Simulation summary

compound; theory; hole mass in the lightest direction [mₑ]; hole mass in the heaviest direction [mₑ]; holes' distance to the next band at their edge [eV]; electrons' least distance to the next band, among the states near their edge [eV]; holes' least distance to the next band, among the states near their edge [eV]; mean mass of the heavier carrier in r2SCAN [mₑ]
wurtzite-derived zinc antimony nitride; a calculation of effective masses (r2SCAN on HSE06's structure, without spin-orbit coupling); 1.21; 2.85; 0.02; 2.53; 0.00; 1.55